Crystal & Symmetry & Case & Method & Remark & Result \\
\hline
V2Fe3Si & P63/mmc & (10-10) surface, 8.0 Å film & r2SCAN & doubtful & mean nearest-neighbour distance 2.412 Å; film thickness (nucleus to nucleus) 7.139 Å; minimum distance between any two atoms 2.232 Å \\
PtPd2Cu (010) & #63 & thickness t = 7.7 Å & r2SCAN & - & mean nearest-neighbour distance 2.638 Å; film thickness (nucleus to nucleus) 5.816 Å; minimum distance between any two atoms 2.585 Å \\
Sc2CoAl4Ge2 (100) & #139 & thickness t = 8.0 Å & r2SCAN & - & mean nearest-neighbour distance 2.530 Å; film thickness (nucleus to nucleus) 6.322 Å; minimum distance between any two atoms 2.327 Å \\
YCu4 (001) & #139 & thickness t = 8.9 Å & r2SCAN & - & mean nearest-neighbour distance 2.449 Å; film thickness (nucleus to nucleus) 7.001 Å; minimum distance between any two atoms 2.326 Å \\
Au2CuSn3 (11-20) & #182 & thickness t = 7.4 Å & r2SCAN & - & mean nearest-neighbour distance 2.688 Å; film thickness (nucleus to nucleus) 5.777 Å; minimum distance between any two atoms 2.668 Å \\
ordered InSe0.5S0.5 (110) & #31 & thickness t = 11.4 Å & HSE06 & - & mean nearest-neighbour distance 2.536 Å; film thickness (nucleus to nucleus) 11.03 Å; minimum distance between any two atoms 2.458 Å \\
CdSiPAs (010) & #9 & thickness t = 8.1 Å & HSE06 & - & mean nearest-neighbour distance 2.351 Å; film thickness (nucleus to nucleus) 7.221 Å; minimum distance between any two atoms 2.230 Å \\
BaZn2Sb2 (100) & #129 & thickness t = 5.0 Å & r2SCAN & - & mean nearest-neighbour distance 2.845 Å; film thickness (nucleus to nucleus) 3.217 Å; minimum distance between any two atoms 2.682 Å \\
ordered Mg0.5Hg0.5Se (100) & #33 & thickness t = 7.4 Å & HSE06 & - & mean nearest-neighbour distance 2.531 Å; film thickness (nucleus to nucleus) 5.535 Å; minimum distance between any two atoms 2.481 Å \\
ordered Sb2Se1.5Te1.5 (100) & #71 & thickness t = 8.5 Å & r2SCAN & - & mean nearest-neighbour distance 2.788 Å; film thickness (nucleus to nucleus) 7.250 Å; minimum distance between any two atoms 2.615 Å \\
Ba3IrO7 (100) & #127 & thickness t = 11.6 Å & r2SCAN & - & mean nearest-neighbour distance 2.151 Å; film thickness (nucleus to nucleus) 10.47 Å; minimum distance between any two atoms 1.821 Å \\
Ti2V2Ir (101) & #139 & thickness t = 11.9 Å & r2SCAN & - & mean nearest-neighbour distance 2.527 Å; film thickness (nucleus to nucleus) 11.29 Å; minimum distance between any two atoms 2.383 Å \\
NbW2Mo8 (110) & #12 & thickness t = 8.3 Å & r2SCAN & - & mean nearest-neighbour distance 2.578 Å; film thickness (nucleus to nucleus) 7.418 Å; minimum distance between any two atoms 2.450 Å \\
Sr6S5Se (010) & #12 & thickness t = 19.1 Å & HSE06 & - & mean nearest-neighbour distance 2.959 Å; film thickness (nucleus to nucleus) 17.08 Å; minimum distance between any two atoms 2.888 Å \\
LaRhGa (100) & #129 & thickness t = 8.6 Å & r2SCAN & - & mean nearest-neighbour distance 2.631 Å; film thickness (nucleus to nucleus) 6.793 Å; minimum distance between any two atoms 2.508 Å \\
MgPdGa (10-10) & #189 & thickness t = 14.9 Å & r2SCAN & - & mean nearest-neighbour distance 2.636 Å; film thickness (nucleus to nucleus) 12.91 Å; minimum distance between any two atoms 2.540 Å \\
InSbO3 & #148 & nanosheet, 3 ML & r²SCAN+D3(BJ) & - & mean nearest-neighbour distance 2.015 Å; thickness t measured between outermost atomic centres 17.61 Å; average interlayer spacing 6.697 Å \\
Pb2CdSeTe2 (11-20) & #156 & thickness t = 4.4 Å & HSE06 & - & mean nearest-neighbour distance 2.834 Å; film thickness (nucleus to nucleus) 2.639 Å; minimum distance between any two atoms 2.687 Å \\
YZnGa3 & - & (100) slab, t ≈ 8 Å, outermost Ga atoms replaced with Sn & PBEsol & - & mean nearest-neighbour distance 2.651 Å; thickness t measured between outermost atomic centres 7.925 Å; distance from a substituted site to the nearest host atom in the film 2.593 Å \\
AgCuNiSn & P21/m & (010) surface, 4.3 Å film & r2SCAN & - & mean nearest-neighbour distance 2.554 Å; film thickness (nucleus to nucleus) 2.748 Å; minimum distance between any two atoms 2.522 Å \\
SrMg2F6 (11-20) & #162 & thickness t = 10.5 Å & PBEsol & - & mean nearest-neighbour distance 2.005 Å; film thickness (nucleus to nucleus) 9.596 Å; minimum distance between any two atoms 1.893 Å \\
Nb2CuSi2 (100) & #71 & thickness t = 3.7 Å & r2SCAN & - & mean nearest-neighbour distance 2.441 Å; film thickness (nucleus to nucleus) 2.097 Å; minimum distance between any two atoms 2.369 Å \\
ordered Mg0.5Zn0.5Te (010) & #33 & thickness t = 4.4 Å & HSE06 & - & mean nearest-neighbour distance 2.621 Å; film thickness (nucleus to nucleus) 2.778 Å; minimum distance between any two atoms 2.583 Å \\
TiRhSi & - & (100) film, about 12 Å thick, with Nb for the outermost Ti & PBEsol & - & mean nearest-neighbour distance 2.424 Å; thickness t measured between outermost atomic centres 11.77 Å; distance from a substituted site to the nearest host atom in the film 2.472 Å \\
Ti4W & P21/m & (001) surface, 6.9 Å film & r2SCAN & - & mean nearest-neighbour distance 2.615 Å; film thickness (nucleus to nucleus) 5.620 Å; minimum distance between any two atoms 2.568 Å \\
CsSnSe3 & P-1 & (100) surface, 5.9 Å film & r2SCAN & - & mean nearest-neighbour distance 2.693 Å; film thickness (nucleus to nucleus) 3.487 Å; minimum distance between any two atoms 2.386 Å \\
Sb2Te2O7 & C2/m & - & HSE06 & doubtful: two programs disagree under PBEsol & mean nearest-neighbour distance 1.941 Å \\
Sc4ZrRh5 (110) & #123 & thickness t = 6.8 Å & r2SCAN & - & mean nearest-neighbour distance 2.726 Å; film thickness (nucleus to nucleus) 4.720 Å; minimum distance between any two atoms 2.657 Å \\
La5Ag4Cu (101) & #123 & thickness t = 14.5 Å & r2SCAN & - & mean nearest-neighbour distance 3.058 Å; film thickness (nucleus to nucleus) 13.88 Å; minimum distance between any two atoms 2.710 Å \\
TaMn (110) & #221 & thickness t = 6.4 Å & r2SCAN & - & mean nearest-neighbour distance 2.618 Å; film thickness (nucleus to nucleus) 4.464 Å; minimum distance between any two atoms 2.596 Å \\
YScSb (100) & #129 & thickness t = 4.3 Å & r2SCAN & - & mean nearest-neighbour distance 3.038 Å; film thickness (nucleus to nucleus) 2.239 Å; minimum distance between any two atoms 3.036 Å \\
D019 Fe3Ge & P63/mmc & (10-11) surface, 15.1 Å film & PBEsol & - & mean nearest-neighbour distance 2.442 Å; film thickness (nucleus to nucleus) 14.12 Å; minimum distance between any two atoms 2.352 Å \\